- Nb4SnC2S (P-6m2), (11-20) surface, 6.5 Å film: r2SCAN mean nearest-neighbor separation 2.281 Å, separation of the film's two opposite outermost atomic planes 5.490 Å, minimum atomic pair distance r_min 2.091 Å
- MoFe2Pt3 (P4/mmm), (110) face, 7.6 Å thin film: PBEsol mean nearest-neighbor separation 2.595 Å, separation of the film's two opposite outermost atomic planes 5.653 Å, minimum atomic pair distance r_min 2.546 Å
- Al2CS (I-42d), (110) face, 7.1 Å thin film: HSE06 mean nearest-neighbor separation 1.978 Å, separation of the film's two opposite outermost atomic planes 5.636 Å, minimum atomic pair distance r_min 1.835 Å
- AgCl (R3m), (11-20) face, 4.2 Å thin film: PBEsol mean nearest-neighbor separation 2.436 Å, separation of the film's two opposite outermost atomic planes 2.926 Å, minimum atomic pair distance r_min 2.418 Å
- Cu2MnSiS4 (I-42m), (100) face, 7.9 Å thin film: PBEsol mean nearest-neighbor separation 2.164 Å, separation of the film's two opposite outermost atomic planes 8.011 Å, minimum atomic pair distance r_min 2.072 Å
- CrRh2, film with its surfaces parallel to the (010) planes, thickness ≈ 14 Å, indexed as {10-10} in the underlying hexagonal cell, Ir substituted for the outermost Rh: PBEsol mean nearest-neighbor separation 2.600 Å, thickness excluding van der Waals radii 12.14 Å, first-neighbor distance from a substitutional site to the film's host atoms 2.611 Å
- TaRh3 (P63/mmc), (0001) surface, 6.6 Å film: r2SCAN mean nearest-neighbor separation 2.648 Å, separation of the film's two opposite outermost atomic planes 4.369 Å, minimum atomic pair distance r_min 2.615 Å
- PdNiSn4 (P4/mmm), (101) surface, 14.6 Å film: r2SCAN mean nearest-neighbor separation 2.694 Å, separation of the film's two opposite outermost atomic planes 12.88 Å, minimum atomic pair distance r_min 2.597 Å